Compound, Symmetry, System, Functional, E_form [eV]
SrGeO3, Pm-3m, "neutral Ge vacancy, Ge-rich", r²SCAN, 9.1